formula & symmetry & case & theory & result \\
\hline
Ti$_{1.5}$V$_{1.5}$O$_{5}$ & C2/c & statistically disordered mixed crystal & r2SCAN+U & average V–O nearest-neighbor distance 2.04 Å; average Ti–O nearest-neighbor distance 2.00 Å \\
LaSb0.756P0.244 & Fm-3m & random alloy & r2SCAN+rVV10 & average La–Sb nearest-neighbor distance 3.24 Å; average La–P nearest-neighbor distance 3.11 Å \\
CaZr$_{0.625}$V$_{0.375}$O$_{3}$ & Pnma & statistically disordered mixed crystal & r2SCAN+U & average V–O nearest-neighbor distance 1.97 Å; average Zr–O nearest-neighbor distance 2.09 Å \\
Ca0.5Sr0.5Ni4O8 & R-3m & random alloy & r2SCAN+U & average Ca–O nearest-neighbor distance 2.39 Å; average Sr–O nearest-neighbor distance 2.49 Å \\
SiSSe & Ibam & random alloy & r2SCAN+rVV10 & average Si–S nearest-neighbor distance 2.14 Å; average Si–Se nearest-neighbor distance 2.28 Å \\
Nb$_{0.767}$Ta$_{0.233}$N & P$\bar{6}$m2 & statistically disordered mixed crystal & r2SCAN & average Ta–N nearest-neighbor distance 2.22 Å; average Nb–N nearest-neighbor distance 2.23 Å \\
Cr$_{0.5}$Ti$_{0.5}$Rh$_{3}$ & Pm$\bar{3}$m & statistically disordered mixed crystal & r2SCAN & average Ti–Rh nearest-neighbor distance 2.70 Å; average Cr–Rh nearest-neighbor distance 2.68 Å \\
GdGa$_{0.125}$V$_{0.875}$O$_{3}$ & Pnma & statistically disordered mixed crystal & r2SCAN+U & average V–O nearest-neighbor distance 2.02 Å; average Ga–O nearest-neighbor distance 1.99 Å \\